Computed values

crystal  symmetry  case  method  remark  result
(110)-oriented MgLa2 surface  P4/mmm  10.6 Å thin film  r2SCAN  -  work function 3.04 eV
V7Pt  Im-3m  Fe(Pt), 1/4 substitution  BEEF-vdW  doubtful: the average over energy may be far from the value at the Fermi level itself, and can even change the other way  density of states within about 0.4 eV of the Fermi level 1.206 states/eV per atom